Simulation summary

CoIr2 (#139) | DFT-r2SCAN | largest spin moment within a sphere 1.97 μB
Cs2KPdF6 (#139) | DFT-r2SCAN | largest spin moment within a sphere 0.61 μB
ScCr2C2 (#70) | DFT-r2SCAN | largest spin moment within a sphere 0.79 μB
SrCaFe2O5 (#33) | r²SCAN+U | largest spin moment within a sphere 3.88 μB | mean spin splitting in the top 1 eV of filled states 0.009 eV | mean spin splitting in the bottom 1 eV of empty states 0.008 eV | best other order less best altermagnet 16 meV per magnetic atom
Ti3Fe3Ge2Si (#189) | DFT-r2SCAN | largest spin moment within a sphere 2.12 μB
KGdMnSe3 (#63) | r²SCAN+rVV10 | largest spin moment within a sphere 6.99 μB | best other order less best altermagnet -14 meV per magnetic atom
Fr2AgMoCl6 (#225) | r²SCAN+U+rVV10 | largest spin moment within a sphere 2.17 μB
PuNiC2 (Amm2) | DFT-r2SCAN | largest spin moment within a sphere 4.69 μB
LiBiCu2F8 (#97) | r²SCAN+U | largest spin moment within a sphere 0.79 μB | best other order less best altermagnet -1.1 meV per magnetic atom
Na3OsO5 (#152) | DFT-r2SCAN | largest spin moment within a sphere 0.35 μB
Y5Co4 (#12) | DFT-r2SCAN | largest spin moment within a sphere 1.45 μB
Ra3TiNb2O9 (#12) | r²SCAN+U | largest spin moment within a sphere 0.73 μB